DFT results

[DFT (r2SCAN)] Hg₂SnGeSb₃P [#1]: calculated density = 6.700 g/cm3, avg. NN distance rNN = 2.556 Å, lattice constant a = 6.286 Å, b lattice parameter = 6.325 Å, lattice parameter c = 7.545 Å, average Sb-site bond length (4 nearest neighbors) = 2.785 Å